Simulation summary

Crystal	Functional	Remark	Result
single Nb adatom on H/Ru(0001) (θ_H = 1 ML in fcc hollows)	r2SCAN+rVV10	the adatom is metastable, as it's lower once it enters or rearranges the surface	distance to the closest H atom at the energetically most favorable site 2.00 Å; height above the topmost atom of the clean surface at the most stable adsorption site 0.84 Å; absolute Hirshfeld spin moment of the adatom at its most stable site 0.00 Bohr magnetons
single Al adatom on the diamond(111)–H surface at full termination, one H per top C site	r2SCAN+rVV10	a lower point lies beside this saddle	shortest interatomic distance to H at the top of the lowest hopping barrier 2.66 Å; height above the topmost atom of the clean surface at the saddle point of the lowest-barrier hop 2.36 Å; Bader charge at the saddle point for the most favorable hop 0.03 e; absolute value of the Hirshfeld-projected spin moment on the adatom, easiest-hop TS 0.85 Bohr magnetons